Calculated properties

| crystal | space group | system | experimental value | theory | remark | result |
|---|---|---|---|---|---|---|
| L12 AuCu3 | Pm-3m | (111) surface, 4.4 Å film | - | GGA-PBE | - | surface energy 1.1 J/m2 |
| monoclinic Ga2O3 | - | (100) facet, slab thickness = 11.9 Å | - | PBE0@PBE | - | ionization potential 8.8 eV |
| PbSn4Se5 | #139 | (100) facet, slab thickness = 4.2 Å | - | GGA-PBE | - | ionization potential 4.7 eV |
| Ca4HfZr3Te12 | #2 | - | - | GGA-PBEsol | - | formation energy per atom -1.1 eV atom⁻¹ |
| tetragonal HfO2 | - | (100) facet, slab thickness = 8.8 Å | bulk HfO2 (phase not stated): band gap 5.5 eV | HSE06@PBE | - | computed bandgap 4.9 eV |
| rock-salt NaBr | - | (110) facet, slab thickness = 4.2 Å | NaBr (Fm-3m): surface energy 0.178 J/m² ((001) face, extrapolated to 0 K, cleavage or contact angle) | GGA-PBEsol | - | surface energy 0.3 J/m2 |
| SnGeN2 | Ima2 | (010) surface, 3.9 Å film | - | RPBE | doubtful: it includes the strain energy of another functional's geometry | surface energy 0.8 J/m2 |
| rutile TiO2 | #136 | Bi_Ti, substituted fraction x = 1/8 | - | GGA-PBE | doubtful: it includes the strain energy of another functional's geometry | substitutional energy 7.8 eV |
| MgCdHg3ZnTe6 | P1 | - | - | LDA | - | average distance between Mg and its 4 nearest neighbours 2.751 Å |
| W2MoN3 | #38 | V_W^0 (site 2 of 2), 30 atoms per supercell | - | r²SCAN | doubtful: the average over energy may be far from the value at the Fermi level itself, and can even change the other way | N(E) within ~0.4 eV of E_F 0.449 states/eV per atom |
| Zn2SeTe | R3m | neutral Te-on-Se antisite, 28-atom cell, from the pure elements | - | SCAN | doubtful: it includes the strain energy of another functional's geometry | formation energy E_f 0.5 eV |
| SnSiGe2O8 | #71 | - | - | HSE06+D3(BJ)-ATM | - | computed bandgap 3.9 eV |
| TaNbAsP | #7 | (010) facet, slab thickness = 4.8 Å | - | BLYP | doubtful: it includes the strain energy of another functional's geometry | surface energy 1.1 J/m2 |
| Li2Pd4BiAsO8 | #99 | - | - | GGA-PBE | - | crystal density 6.669 g cm⁻³; mean nearest-neighbour distance 2.000 Å; lattice parameter a 6.922 Å; c lattice constant 4.424 Å; average distance between Bi and its 4 nearest neighbours 2.276 Å; average distance between As and its 4 nearest neighbours 2.000 Å |
| wurtzite HgS | - | (11-20) facet, slab thickness = 4.2 Å | - | rSCAN | - | EA 4.1 eV |
| CdZn2Se3 | #186 | - | - | GGA-PBE | - | computed bandgap 0.9 eV |